First-principles data

DFT-r2SCAN gives C on O's site in a stack of amorphous Al2O3 between TiN(001) electrodes (2.1 Å from the electrode's outer plane at interface 1, at a site bonded to 3 Al + 1 Ti, 8.6×10¹³ per cm²) (remark: one site in one model; includes a wider rearrangement of the stack; only its sign was checked against measurements) a ΔSBH for electrons (positive = increase in effective work function) of 0.32 eV.
DFT-HSE06 gives O interstitial in a TiN(111)-electroded amorphous HfO₂ stack with 5.2 extra O atoms per nm² of area (1.3 Å from the outermost electrode layer at interface 1, areal density 8.6×10¹³ cm⁻²) (remark: one site in one model; the defect moves or rebonds away from this site; includes a wider rearrangement of the stack; run without spin; only its sign was checked against measurements) a ΔSBH for electrons (positive = increase in effective work function) of 0.62 eV.
DFT-r2SCAN gives F on O's site in a stack of amorphous HfO2 and amorphous SiO2 between TiN(001) electrodes with 1.7 more O per nm² (site 2.1 Å from the electrode's outer plane (interface 1, amorphous HfO₂), 2 Hf + 1 Ti neighbours, 8.6×10¹³ /cm²) (remark: one site in one model; only its sign was checked against measurements) a ΔSBH for electrons (positive = increase in effective work function) of -0.17 eV.
DFT-r2SCAN predicts that La substituting for Si in a stack of amorphous SiO₂ sandwiched between TiN(001) electrodes, with 1.7 nm⁻² of excess O (d = 2.9 Å from the electrode's outermost plane, interface 1, 1 N + 3 O coordination, 8.6×10¹³ cm^-2) (remark: one site in one model; the defect moves or rebonds away from this site; another form of the defect shifts it differently; only its sign was checked against measurements) has a ΔSBH for electrons (positive = increase in effective work function) of -0.33 eV.
LAK predicts that interstitial Cl in a stack of amorphous Al₂O₃ between Mo(110) electrodes with 6.2 more O per nm² (2.2 Å from the outermost electrode layer at interface 1, areal density 8.9×10¹³ cm⁻²) (remark: one site in one model; includes another atom's leaving its site; another form of the defect shifts it differently; only its sign was checked against measurements) has a ΔSBH for electrons (positive = increase in effective work function) of 0.37 eV.
LAK predicts that H interstitial in a stack of amorphous HfO₂ between two Ti₃AlC(001) electrodes (interface 1, 4.0 Å on the electrode side, density per area 7.2×10¹³ cm⁻²) (remark: one site in one model; only its sign was checked against measurements) has a ΔSBH for electrons (positive = increase in effective work function) of 0.03 eV.
DFT-HSE06 gives the N_O substitution in the TiN(001)/amorphous ZrO₂/TiN(001) sandwich (d = 2.1 Å from the electrode's outermost plane, interface 1, 1 Ti + 3 Zr coordination, 8.6×10¹³ cm^-2) (remark: one site in one model; includes another atom's leaving its site; includes a wider rearrangement of the stack; another form of the defect shifts it differently; the oxide holds a little charge at the Fermi level; only its sign was checked against measurements) a ΔSBH for electrons (positive = increase in effective work function) of -0.21 eV.
DFT-r2SCAN gives O_i in the W(110)-electrode/amorphous Al₂O₃/W(110)-electrode stack with 6.2 nm⁻² of excess O (interface 1, 3.3 Å on the electrode side, density per area 8.8×10¹³ cm⁻²) (remark: one site in one model; only its sign was checked against measurements) a ΔSBH for electrons (positive = increase in effective work function) of 0.00 eV.
DFT-PBEsol predicts that N occupying one O site in a stack of orthorhombic-phase Hf₀.₅Zr₀.₅O₂ between (111)-oriented TiN electrodes (d = 1.1 Å from the electrode's outermost plane, interface 1, 3 Ti + 1 Zr coordination, 6.3×10¹³ cm^-2) (remark: one site in one model; the oxide holds a little charge at the Fermi level; only its sign was checked against measurements) has a ΔSBH for electrons (positive = increase in effective work function) of -0.01 eV.
LAK predicts that oxygen vacancy in TaN(001)/a-HfO₂/TaN(001) stack with 4.8 extra O atoms per nm² (site in the amorphous HfO₂ film with 3 Hf bonds, 4.1 Å from the electrode's outermost plane at interface 1, 8.0×10¹³ cm⁻²) (remark: one site in one model; includes a wider rearrangement of the stack; only its sign was checked against measurements) has a ΔSBH for electrons (positive = increase in effective work function) of -0.26 eV.
DFT-HSE06 predicts that interstitial N in a stack of amorphous Al2O3 between TaN(001) electrodes with 4.8 more O per nm² (in the electrode's outer plane at interface 1, 8.0×10¹³ per cm²) (remark: one site in one model; another form of the defect shifts it differently; only its sign was checked against measurements) has a ΔSBH for electrons (positive = increase in effective work function) of 0.17 eV.
DFT-PBEsol predicts that oxygen interstitial in an amorphous SiO₂ capacitor stack with Pt(111) electrodes (2.0 Å from the outermost electrode layer at interface 1, areal density 9.9×10¹³ cm⁻²) (remark: one site in one model; only its sign was checked against measurements) has a ΔSBH for electrons (positive = increase in effective work function) of 0.30 eV.